## As2 Pd1 Ru1 S2 (No. 4)
r²SCAN+rVV10 results
min. optical phonon freq.: 131 cm^-1
top of the phonon spectrum at Γ with the LO–TO correction applied: 384 cm^-1

## CaV2O6 (calcium metavanadate) (No. 12)
r²SCAN+rVV10 results
min. optical phonon freq.: 101 cm^-1
top of the phonon spectrum at Γ with the LO–TO correction applied: 1044 cm^-1
total width of the hyperbolic bands: 677 cm^-1

## BiTaO4 (bismuth tantalate) (No. 36)
r²SCAN+D3 results
min. optical phonon freq.: -13 cm^-1

## 3R-ZrCl2 (R3m)
r²SCAN+D4 results
min. optical phonon freq.: 197 cm^-1
top of the phonon spectrum at Γ with the LO–TO correction applied: 350 cm^-1
total width of the hyperbolic bands: 13 cm^-1
lowest polar phonon frequency: 256 cm^-1

## WOBr4 (tungsten oxytetrabromide) (No. 79)
r²SCAN+rVV10 results
min. optical phonon freq.: 63 cm^-1
top of the phonon spectrum at Γ with the LO–TO correction applied: 841 cm^-1

## Be2 F5 Li1 (No. 4)
r²SCAN+rVV10 results
min. optical phonon freq.: 53 cm^-1
top of the phonon spectrum at Γ with the LO–TO correction applied: 1089 cm^-1
total width of the hyperbolic bands: 606 cm^-1
lowest polar phonon frequency: 88 cm^-1

## F1 O7 Ta3 (No. 59)
r²SCAN+rVV10 results
min. optical phonon freq.: 22 cm^-1
top of the phonon spectrum at Γ with the LO–TO correction applied: 976 cm^-1

## Cu3 Lu5 Ni1 Y1 (No. 99)
r2SCAN results
min. optical phonon freq.: 35 cm^-1
ω_max(Γ) without LO-TO splitting: 140 cm^-1
frequency of Y vibrating in phase with its periodic images: 85 cm^-1

## Mo1 O6 W1 (No. 7)
r²SCAN+rVV10 results
min. optical phonon freq.: 57 cm^-1
top of the phonon spectrum at Γ with the LO–TO correction applied: 1054 cm^-1